First-principles data

GGA-PBEsol predicts that AgGaSe2O8 (C2/m) (remark: doubtful) has a low-frequency dielectric constant of 10.
r²SCAN gives ordered In0.25Al0.75P0.25As0.75 (Pmm2) a low-frequency dielectric constant of 11.
r²SCAN gives Na2PdH6 (Fm-3m) (uniaxial [001] strain of +3%) a low-frequency dielectric constant of 7.
r2SCAN+D3(BJ) gives SrO2 (Cmcm) (+2% biaxial strain in the (001) plane, other dimensions held) a low-frequency dielectric constant of 7.